Simulation summary

1. HCl/Y2O3(111) (bixbyite phase, coverage 4.6 nm⁻², clean starting surface), surface unit cell of 1.94 nm²: r²SCAN+rVV10 (remark: a rebuilt layer, which a real surface needn't reach) initial mean Bader charge of surface O later bonded to 1 added H -1.46 e, mean net atomic charge (Bader) after modification, surface O with 1 added H neighbors -1.37 e, mean O–Y back-bond length before modification, for back bonds that stay intact, surface O bonded to 1 of the added H 2.211 angstrom, mean O–Y back-bond length after modification, intact back bonds of surface O bonded to 1 added H 2.396 angstrom
2. bare Si(100) in the p(2×2) buckled-dimer reconstruction, Al atom (bonded to 3 Cl, and to Si of the surface) of intact adsorbed AlCl3, adsorbed at an areal density of 0.85/nm²: PBEsol ΔSCF on r²SCAN+rVV10 geometries (remark: not checked against measurements) shift in Al 2p3/2 core ionisation energy relative to aluminum attached to 3 Cl in AlCl3 gas -2.69 eV
3. S-substituted anatase TiO2 (1 S on O sites per 8 formula units), unstressed P1 phase: HSE06 on r²SCAN+rVV10 geometries (remark: not checked against measurements; functionals give different space groups) computed energy gap 2.80 eV
4. clean (110) surface of tungsten, F atom (in C4F3; bonded to C; one of 3 alike) of reacted hexafluorobutadiene (split into 3 × F (on W) and C4F3 (on W)), adsorbed at an areal density of 0.88/nm²: PBEsol ΔSCF on r²SCAN+rVV10 geometries (remark: not checked against measurements; other products may be lower) F 1s binding energy plus the adsorbate-free surface's work function, minus the 1s binding energy of F bonded to C in gaseous C4F6 at 1.31 Å from its heavy neighbor -4.22 eV
5. amorphous In-Ga-Zn-O (In:Ga:Zn = 1:1:2), O atom (neighbours Ga at 1.80 Å (which has 4 O), Ga at 1.96 Å (6 O), In at 2.09 Å (5 O)), no defects, quench #2, broadening = 1 eV, energy calibrated to expt. ZnO peak: LAK with a full core hole on r²SCAN geometries (remark: such values missed their lab check; a learned potential made the glass) O K-edge onset energy (σ = 0.25 Mb) 532.02 eV, absorption-weighted mean photon energy ⟨E⟩ at the O K edge from 528 to 548 eV 538.94 eV, X-ray absorption peak energy E_p (O K edge, 1st of 3 peaks) 535.7 eV, photon energy of O K-edge absorption peak 2 of 3 540.3 eV, energy of the 3rd of 3 absorption maxima at the oxygen K edge 546.2 eV
6. aqueous [Ti(C7H4O3)(OH)2(H2O)2] complex, distorted octahedral, singlet, ligand bound by 1 carboxyl O and 1 phenolic O; ligand, in any protonation state: salicylate: ωB97M-V/SMD//B3LYP-D4 with no outer waters intrinsic atomic orbital partial charge on titanium 1.48 e, intrinsic atomic orbital charge on the salicylate ligand -1.11 e, average H2O ligand charge (IAO) 0.16 e, average intrinsic atomic orbital (IAO) charge per OH ligand -0.35 e, q_IAO(most positive H) 0.442 e
7. hydroxylated monoclinic ZrO2(-111) with 4.5 bridging OH nm⁻², reaction Si(nPr)(OMe)3 → Si(nPr)(OMe)2* + OMe* (Si(nPr)(OMe)3 = trimethoxy(propyl)silane), 1.33 nm² surface unit cell: rev-vdW-DF2//r²SCAN+rVV10 (remark: r2SCAN+rVV10 missed its lab check on barriers; includes a rearrangement of the surface) activation energy E_a referenced to the adsorbed state 0.61 eV
8. α-cristobalite SiO2(101) with 4.9 single silanols per nm², O atom (in C4H12NOSi; bonded to C and Si; accepting an H bond from O) of the adsorbed product of the step O-SiMe2(NMe2)* + N2O → O-SiMe(NMe2)(OMe)* + N2 (earlier: SiMe2(NMe2)2 binds at O-H and loses NMe2 as HNMe2), coverage 0.61 per nm²: r²SCAN ΔSCF on r²SCAN+rVV10 geometries (remark: not checked against measurements; the product may have lower forms) O 1s core-level shift with respect to N-bound O in gaseous N2O -3.44 eV, initial-state contribution to the oxygen 1s chemical shift from oxygen bonded to nitrogen in N2O vapour -1.77 eV, screening contribution to the O 1s binding energy shift with respect to O bound to N in gaseous N2O -1.67 eV
9. O at an interstitial site in amorphous In-Ga oxide (In:Ga = 1:2 at. ratio), where at net charge 0 the defect is a peroxide dumbbell, its two O ends bound to Ga at 1.91/1.94 Å and 1.99/2.03 Å respectively: HISS (remark: a learned potential made the glass; not checked against measurements, and a related check on crystals missed; one site in one model) transition level (0/2-) below E_c 1.40 eV, transition level (0/2-) above E_v 2.55 eV
10. surface dissociation step NHNH(ad) → 2 NH(ad) on TiN(100), N/Ti termination: rev-vdW-DF2 d_TS(N–N) of the breaking bond 2.02 angstrom, ν‡ (magnitude of the imaginary frequency, fixed slab) 618 cm-1, q_Bader(ads) at the TS -1.21 e, ΔE_ZPE‡ for the forward reaction -0.14 eV
11. OH on the (110) surface of molybdenum precovered with 7.1 fluorine atoms per nm², 1.12 nm² surface supercell: rev-vdW-DF2 (remark: this method missed its lab check on clean surfaces) formation energy with H2O(g) and H2(g) as reference states -1.20 eV, shift in adsorption energy vs. the clean surface (positive if weaker) 0.21 eV
12. bare copper(111) versus amorphous SiO2, OH coverage 4.1 nm⁻², initial uptake of trimethylaluminium after the inhibitor bis(dimethylamino)dimethylsilane (100 Pa; a layer with a one-molecule gap in each cell wherever it stays), precursor pressure at the surface 10 Pa: transition-state theory on optB88-vdW//r²SCAN+rVV10 (no better than guessing on published processes) (remark: r2SCAN+rVV10 missed its lab check on sticking probabilities; first steps on ideal surfaces, not a film's selectivity; one patch of a glass that a learned potential made; the limits are for a further step that takes 1 s or no time; the slab has a lower form; this approach missed its lab check on selectivity; uptake on Cu(111) may be too high; uptake on SiO2 may be too high) lower bound on the base-10 logarithm of the uptake rate on Cu(111) relative to SiO2 at 150 °C -8.6, lower bound on the base-10 logarithm of the uptake rate on Cu(111) relative to SiO2 at 250 °C -7.5, lower bound on the base-10 logarithm of the uptake rate on Cu(111) relative to SiO2 at 350 °C -6.4, upper estimate of log10 of the uptake rate on Cu(111) relative to SiO2 at 150 °C 0.1, upper estimate of log10 of the uptake rate on Cu(111) relative to SiO2 at 250 °C 0.3, upper estimate of log10 of the uptake rate on Cu(111) relative to SiO2 at 350 °C 0.5
13. substrate-free film of 2 cation layers cut parallel to (0001) from a wurtzite-type ZnO crystal (P63mc), 2×2 cell (36 Å²), adsorbed ion pairs at 2 per cell, F⁻ on the positive face, H⁺ on the negative face: HSE06 on r²SCAN+rVV10 geometries (remark: not checked against measurements; sensitive to the arrangement of H; the k-mesh can miss a band edge) EA (bulk band edge, positive polar face) 5.14 eV, electron affinity from the bulk CBM at the negative polar surface 3.53 eV
14. H-transfer step from adsorbed RuH(PF2)(PF3)2 to the Ru(0001) surface, RuH(PF2)(PF3)2* → Ru(PF2)(PF3)2* + H*: harmonic transition-state theory on rev-vdW-DF2 (remark: this method missed its lab check on barriers) log10 of the rate constant of the forward reaction in s⁻¹ at 200 °C 11.0, log10 of the rate constant of the forward reaction in s⁻¹ at 300 °C 11.5, log10 of the rate constant of the forward reaction in s⁻¹ at 400 °C 11.8, log₁₀(k_−1/s⁻¹), reverse step, per site with θ = 1 for each reacting adsorbate, T = 300 °C 11.4
15. gaseous GeMe3(O2CH)⁻, doublet, in loosely held pieces, anion of: (formato)trimethylgermane: ωB97X-D3(BJ) (remark: the ion is at best metastable) ZPE correction 3.560 eV
16. zinc-blende GaSb [F-43m], H on Sb's site, charge -2, H relaxed off the site, like an interstitial beside a vacancy, no free-carrier scattering: r²SCAN + T-matrix and Boltzmann transport (remark: this method missed its lab check on dopants that give free carriers; the defect's scattering is probably a little low; rough, as an atom is too loosely held to be harmonic) κ_ph (T = 300 K, n_def = 1 × 10¹⁷ cm⁻³) 35.7 W m-1 K-1, κ_L at 300 K with 1 × 10¹⁸ defects/cm³ 31.9 W m-1 K-1, phonon contribution to the thermal conductivity at 300 K with 1 × 10¹⁹ defects per cm³ 20.7 W m-1 K-1, k_ph (300 K, defect conc. 1e20 cm⁻³) 8.51 W m-1 K-1